Task: estimate the PET-MAD-S 1.6 (machine-learned potential) result for AlB3N2As2 [Cm].
Answer: volume 10.9 Å³ per atom

Q: What does r2SCAN meta-GGA give for MnSe2O6 [P21/c] (ε_[001] = -1.5%, uniaxial)?
A: The volume is 13.9 Å³ per atom.

Task: estimate the SCAN result for Ti3Zr2HfN6 [Cm] (+1.5% (001) biaxial strain).
Answer: density of states within about 0.4 eV of the Fermi level 0.380 states/eV per atom

Task: estimate the DFT (PBE) result for LaGaO3 [Imma] (-1.5% uniaxial strain along [001]).
Answer: longest distance from La to its first shell of neighbours 2.511 Å and mean transverse strain 0.485 %

Q: What does PET-OMAD-S (machine-learned potential) give for Sn4SiGeP8 [Pm]?
A: The lowest optical phonon at the zone centre (negative if imaginary) is -143.1 cm⁻¹.

Q: What does DFT (PBEsol) give for Al2BaB2O7 [R32] (+3% (0001) biaxial strain) (remark: doubtful)?
A: The hole mass (harmonic mean over directions) is 3.849 m_e.

Task: estimate the LAK result for Ta5ZrC6 [C2/m].
Answer: density of states within about 0.4 eV of the Fermi level 0.281 states/eV per atom

Task: estimate the PBE+rVV10L result for a 2D sheet of TiZrS2Se2 (in-plane uniaxial ε = +2%, ⊥ shortest lattice translation).
Answer: work function 5.47 eV

Task: estimate the DFT (PBE) result for CoTaC [Pmma].
Answer: volume 11.0 Å³ per atom

Q: What does DFT (PBEsol) give for NbRuO4 [Cmmm]?
A: The volume is 11.0 Å³ per atom.

Task: estimate the DFT (PBE) result for CdHgZnSe3 [P3m1].
Answer: lowest optical phonon at the zone centre (negative if imaginary) 23.51 cm⁻¹

Task: estimate the GW (G0W0@PBEsol) result for TaAlBa2O6 [Fm-3m].
Answer: computed smallest direct gap 5.293 eV

Task: estimate the PBE+D3(BJ) result for WTaS2Se2 [P3m1].
Answer: energy of formation -0.86 eV per atom

Task: estimate the r2SCAN meta-GGA result for SnCdLi2S4 [Pmn21] (+2.4% (001) biaxial strain).
Answer: energy relative to the unstrained cell 6.123 meV/atom and mean in-plane stress, positive in tension 1.725 GPa

Task: estimate the DFT (PBE) result for Mg3GaAs [Pm-3m].
Answer: energy of formation 0.08 eV per atom

Q: What does DFT (PBEsol) give for D022 Al3Ta [I4/mmm]?
A: The density of states within about 0.2 eV of the Fermi level is 0.158 states/eV per atom, the mean Fermi velocity is 3.522 10⁵ m/s, the Drude plasma energy (mean over directions) is 2.000 eV, the Drude plasma energy (in the basal plane) is 1.952 eV, the Drude plasma energy (along c) is 2.094 eV and the resistivity times mean free path, ρλ (mean over directions) is 48.02 10⁻¹⁶ Ω m².